Li4NpO5 in I4/m, neutral H interstitial, 30-atom cell by HISS (remark: doubtful) -> calculated widest gap in the density of states around E_F 3.561 eV
NiK2F6 in Fm-3m, no. 225 by HSE06 hybrid DFT -> calculated widest gap in the density of states around E_F 4.751 eV, calculated gap between the highest occupied and lowest unoccupied levels 4.751 eV
Al6P3AsSb2 in P3m1, no. 156, substitutional Ge impurity at the Al site (site 4 of 6), 1 out of 18 by TASK (remark: doubtful: the moment doesn't fit the electron count, so bands are partly filled on this k-mesh) -> calculated widest gap in the density of states around E_F 0.519 eV, calculated gap between the highest occupied and lowest unoccupied levels 0.000 eV
SnSi4 in I-4m2, neutral Si-on-Sn antisite, 30-atom cell by r2SCAN meta-GGA -> calculated widest gap in the density of states around E_F 0.390 eV, calculated gap between the highest occupied and lowest unoccupied levels 0.390 eV